First-principles data

HSE06 run on TaWCo6 (space group Pmm2), -2% biaxial strain in the (001) plane finished: computed VBM–CBM gap = 0.00 eV
optB86b-vdW run on TaPd7 (space group I4/mmm) (remark: doubtful: it includes the strain energy of another functional's geometry) finished: formation energy per atom = -0.33 eV atom⁻¹
LDA run on Au3TaSe4 (space group Imm2) (remark: doubtful: it includes the strain energy of another functional's geometry) finished: energy relative to the P-43m ordering = 144.7 meV/atom
HSE12 run on Hg3PI3 (space group Pm), keeping the Hg3AsI3 lattice finished: computed minimum direct band gap = 1.582 eV, harmonic mean of the directional hole effective masses = 0.477 m_e
r²SCAN run on In5As4Sb (space group R-3m) finished: cell volume per atom = 24.0 A^3/atom
r²SCAN run on PbGe4Se5 (space group Immm) finished: cell volume per atom = 23.8 A^3/atom
PBEsol run on CsCl-type CoFe finished: density of states within about 0.2 eV of the Fermi energy = 0.826 states/eV per atom, mean Fermi velocity ⟨vF⟩ = 3.617 10⁵ m/s, spin polarization near EF = -62.22 %, largest single-site spin moment (m_max) = 2.714 μB, MCA energy (positive for easy-axis anisotropy) = 0.000 meV/atom, magnetocrystalline anisotropy energy density (positive for an easy axis) = 0.000 MJ/m³; vs observed: ordered moment 3.05 μB (ordered CsCl type, for Fe, approximate); Fe0.5Co0.5 (alloy): magnetic anisotropy constant -0.0068 MJ/m³ (293 K, K1; composition in %)
r²SCAN run on C10H6S2 (space group P-1) finished: electron effective mass = 1.68 m_e